Computed values

Calculations on ZnPtNi2N in P4/mmm with DFT-PBEsol yield an elastic-constant Debye temperature TD of 355.1 K.